A 2D sheet of NiV2F12 in P-1, no. 2 (layer count 2) was studied in HSE, where its largest on-site spin moment equals 1.794 μB. The (11-20) surface of LiCrSe2 in R-3m, no. 166 (11.0 Å thick) was studied in GGA-PBEsol, where its largest on-site spin moment equals 2.960 μB. An As_{O} center in B8 barium oxide (1-in-24 replacement) was studied in HSE (remark: doubtful: two programs disagree under PBEsol), where its largest on-site spin moment equals 0.600 μB. Within PBEsol+SOC, the (100) surface of Gd2Au2Sn in P4/mbm, no. 127 (3.9 Å thick) is found to have a largest on-site spin moment of 6.722 μB and a largest absolute orbital contribution to an atom's magnetic moment of 0.196 μB. The (110) surface of MnAlSi in I4mm, no. 107 (10.6 Å thick) was studied in GGA-PBEsol, where its largest on-site spin moment equals 1.884 μB. Within HSE, Cu2InMnSe4 in I-42m, no. 121 is found to have a largest on-site spin moment of 4.387 μB. CuI2O6 in P21 was studied in PBEsol+D3(BJ)+U, where its largest on-site spin moment equals 0.688 μB. The (11-20) surface of RbCrSe2 in R-3m, no. 166 (5.7 Å thick) was studied in HSE, where its largest on-site spin moment equals 3.485 μB. The (001) surface of LiGdO2 in Pnma, no. 62 (7.9 Å thick) was studied in HSE, where its largest on-site spin moment equals 6.851 μB. PuOI in P4/nmm was studied in r²SCAN, where its largest on-site spin moment equals 4.378 μB. Within GGA-PBEsol, the (11-20) surface of rhombohedral neodymium oxyfluoride (5.9 Å thick) is found to have a largest on-site spin moment of 2.876 μB. Within HSE, a film, in (110) orientation, of Pt4Pd5Zn4 (roughly 14 angstroms thick, using the ordered phase's crystallographic axes, outermost platinum atoms replaced by nickel) (remark: doubtful) is found to have a largest on-site spin moment of 1.044 μB.